DFT-HSE06 gives NbPt2 in Immm (+4.5% shear strain between [100] and [001]) a density of states N(E) averaged over approximately EF ± 0.2 eV of 0.414 states/eV per atom, an average vF of 7.953 10⁵ m/s, a ΔE vs. the undeformed cell of 8.134 meV per atom and a stress in shear of 3.625 GPa.
DFT-HSE06 gives ZrNiSi in I4/mmm a density of states N(E) averaged over approximately EF ± 0.2 eV of 0.490 states/eV per atom.
mTASK predicts that Ag₂Zn in Fmmm, no. 69 has a density of states N(E) averaged over approximately EF ± 0.2 eV of 0.238 states/eV per atom and an average vF of 13.06 10⁵ m/s.
revTPSS gives BaSi₂ in P6/mmm, no. 191 (-1% uniaxial deformation along [11-20]) a density of states N(E) averaged over approximately EF ± 0.2 eV of 0.569 states/eV per atom, an average vF of 5.665 10⁵ m/s, a ΔE vs. the undeformed cell of 0.341 meV per atom and a uniaxial stress σ (positive in tension) of -0.524 GPa.
DFT-HSE06 gives Sc2ZrMg in Pmm2 a density of states N(E) averaged over approximately EF ± 0.2 eV of 0.944 states/eV per atom and an average vF of 2.481 10⁵ m/s.
DFT (LDA) gives Co₂N in Pnnm, no. 58 (under biaxial strain of +0.8% in the (001) plane) a density of states N(E) averaged over approximately EF ± 0.2 eV of 0.855 states/eV per atom, a ΔE vs. the undeformed cell of 1.310 meV per atom and an average in-plane stress (tensile positive) of 3.306 GPa.
DFT (LDA) predicts that RhIr₂Al₃ in P4/mmm, no. 123 (in the RhNi₂Al₃ lattice) has a density of states N(E) averaged over approximately EF ± 0.2 eV of 0.183 states/eV per atom.
DFT-r2SCAN gives Sc₃TiZn₄ in P4/mmm, no. 123 a density of states N(E) averaged over approximately EF ± 0.2 eV of 0.804 states/eV per atom.
DFT-PBEsol gives TaRh₃ in P6₃/mmc, no. 194 a density of states N(E) averaged over approximately EF ± 0.2 eV of 0.646 states/eV per atom.
DFT-r2SCAN gives V₃Mo in Fm-3m, no. 225 a density of states N(E) averaged over approximately EF ± 0.2 eV of 1.404 states/eV per atom and an average vF of 4.238 10⁵ m/s.
DFT-r2SCAN predicts that Co₃Si in Pm-3m, no. 221 (under biaxial strain of +1.5% in the (111) plane) (remark: doubtful: the run may have ended in a false, metastable or unconverged electronic or spin state) has a density of states N(E) averaged over approximately EF ± 0.2 eV of 0.930 states/eV per atom, an average vF of 3.086 10⁵ m/s, a degree of spin polarisation around EF of -46.81 %, a largest single-site spin moment (m_max) of 1.505 μB, a ΔE vs. the undeformed cell of 15.59 meV per atom and an average in-plane stress (tensile positive) of 4.019 GPa.
DFT-PBEsol gives Y₂Sc₂Si₂N in I4/mmm, no. 139 a density of states N(E) averaged over approximately EF ± 0.2 eV of 0.784 states/eV per atom, a Voigt–Reuss–Hill shear modulus of 68.33 GPa, a Young's modulus (Voigt–Reuss–Hill average) of 168.0 GPa, an elastic tensor component C11 of 223.2 GPa, an elastic tensor component C12 of 55.47 GPa and an elastic tensor component C13 of 44.40 GPa.